PtZr2 (No. 71)
functional: LDA
D(E) averaged from about 0.4 eV below to about 0.4 eV above EF: 0.647 states/eV per atom

W2Mo2Si7Ge (I4mm), at 1.5 GPa
functional: r2SCAN
D(E) averaged from about 0.4 eV below to about 0.4 eV above EF: 0.105 states/eV per atom

Hf3WSe8 (No. 187)
functional: rSCAN
D(E) averaged from about 0.4 eV below to about 0.4 eV above EF: 0.211 states/eV per atom

PbIr (No. 63)
functional: r2SCAN
D(E) averaged from about 0.4 eV below to about 0.4 eV above EF: 0.531 states/eV per atom
ω_max(Γ) of the simulation cell: 165.4 cm-1

Zr3SnSTe7 (No. 156), (0001) biaxial strain, ε = -1.2%
functional: M06-SX
D(E) averaged from about 0.4 eV below to about 0.4 eV above EF: 0.151 states/eV per atom

PtFe (No. 51)
functional: PBEsol
D(E) averaged from about 0.4 eV below to about 0.4 eV above EF: 0.832 states/eV per atom
largest local spin magnetic moment μ_spin: 2.776 Bohr magnetons
expt.: PtFe (chemically ordered): ordered moment = 2.8 μB (for Fe, neutron diffraction)

Ga3NAs2 (No. 44)
functional: HSE06
D(E) averaged from about 0.4 eV below to about 0.4 eV above EF: 0.019 states/eV per atom

Ni3Co3Nb2 (No. 21)
functional: r2SCAN+rVV10
D(E) averaged from about 0.4 eV below to about 0.4 eV above EF: 0.648 states/eV per atom
spin polarisation near the Fermi level: -37.84 %
largest local spin magnetic moment μ_spin: 1.489 Bohr magnetons
mixing energy relative to NbCo3 and NbNi3 in the I4/mmm structure: 0.236 meV/atom

ZnAlCu2Mg8 (No. 89), under uniaxial strain of +0.5% in the [001] direction
functional: r2SCAN
D(E) averaged from about 0.4 eV below to about 0.4 eV above EF: 0.340 states/eV per atom
strain-induced change in total energy: 0.146 meV/atom
uniaxial stress (tension positive): 0.504 GPa

Ti2Ta5W (C2)
functional: LDA
D(E) averaged from about 0.4 eV below to about 0.4 eV above EF: 1.302 states/eV per atom

Hf2NbC3 (C2/m)
functional: BEEF-vdW
D(E) averaged from about 0.4 eV below to about 0.4 eV above EF: 0.256 states/eV per atom

Ni2NbSi2 (No. 69)
functional: PBEsol+SOC
D(E) averaged from about 0.4 eV below to about 0.4 eV above EF: 0.568 states/eV per atom

Cu2Pt3Ni3Co4 (No. 139)
functional: PBEsol
D(E) averaged from about 0.4 eV below to about 0.4 eV above EF: 1.002 states/eV per atom
spin polarisation near the Fermi level: -52.02 %
polycrystalline shear modulus in the Voigt-Reuss-Hill approximation: 99.97 GPa
Young's modulus (Voigt–Reuss–Hill average): 262.1 GPa
ω_max(Γ) of the simulation cell: 269.8 cm-1
largest local spin magnetic moment μ_spin: 1.800 Bohr magnetons

L11 AgPd (No. 166)
functional: rSCAN
D(E) averaged from about 0.4 eV below to about 0.4 eV above EF: 0.770 states/eV per atom

Ga5Al3N7As (P3m1)
functional: LDA
D(E) averaged from about 0.4 eV below to about 0.4 eV above EF: 0.120 states/eV per atom

Sc6SbAs3Se2 (C2)
functional: r2SCAN+SOC
D(E) averaged from about 0.4 eV below to about 0.4 eV above EF: 0.359 states/eV per atom